Computed values

When KBiSn2O6 [Amm2] is calculated with HSE06 hybrid DFT, the computed E_g^dir is 3.371 eV.
When H2PbMoO6 [R-3] is calculated with SCAN, the computed E_g^dir is 1.251 eV.
When Mg2HfGeO6 [R3] is calculated with DFT (PBEsol), the computed E_g^dir is 4.271 eV.
When GeSiO4 [C2] (under uniaxial strain of +0.75% in the [100] direction) is calculated with DFT (PBEsol), the computed E_g^dir is 4.309 eV.